Calculated properties

r²SCAN with HSE06 band edges gives the Zrᵢ defect in Zr₃SiO₈ [I4̄2m] (remark: further charges may be stable) a zero-phonon line for hole capture in charge state +2 of 3.05 eV, a relaxation energy for hole capture in charge state +2 of 0.61 eV, an avg. phonon energy (h⁺ capture at q = +2) of 73 meV, a lower bound on the HR factor for hole capture at charge +2 of 8.4, a classical hole capture barrier from the configuration coordinate diagram (initial charge +2) of 2.42 eV and an emission peak energy for radiative hole capture in charge state +2 of 2.43 eV. HSE06 predicts that the Vac_S defect in Bi₄SnS₇ [P3̄m1] (crystallographic site 2d, x/a = 1/3, y/b = 2/3, z/c = 0.92) (remark: further charges may be stable) has a (1+/2+) double donor level above the valence band of 1.07 eV, a (1+/2+) double donor level below the conduction band of 0.00 eV, a (0/1+) donor level above the valence band of 1.07 eV and a (0/1+) donor level below the conduction band of 0.00 eV. r2SCAN gives the Ba_Hf–Zr_Hf pair in monoclinic HfO₂ (remark: the host may rearrange around Ba_Hf–Zr_Hf(+1); a lower state of Ba_Hf–Zr_Hf(+1) may be missing; the host may rearrange around Ba_Hf–Zr_Hf(0)) a (0/1+) donor level above the valence band of 0.07 eV. r²SCAN with HSE06 band edges predicts that the P_N defect in CaCN₂ [R3̄m] (under the most favorable growth conditions for the defect) (remark: further charges may be stable) has a defect formation energy with EF halfway between the VBM and CBM of 2.52 eV. HSE06 predicts that B on Ge's site in Sr3GeO [Pnma] has a (1-/0) acceptor level above the valence band of 0.32 eV and a (1-/0) acceptor level below the conduction band of 0.41 eV. HSE06 predicts that a (2 0 1)-oriented surface of Sr₂BN₂Cl [Pnma] (Cl-terminated, with Sr beneath, from the bulk band edges) has a VBM depth below vacuum of 4.2 eV. r2SCAN gives a (1 1 0)-oriented surface of GdAl₂ [Fd3̄m] (terminated by a half-occupied layer of Al, with GdAl beneath) a workfunction of 4.0 eV. PBE0 gives Sr on Zr's site next to Y on Zr's site in monoclinic ZrO2 [P21/c] an association energy (energy released on pairing) for (Sr_Zr-Y_Zr)′′′ formed from Sr_Zr′′ + Y_Zr′ of -0.29 eV.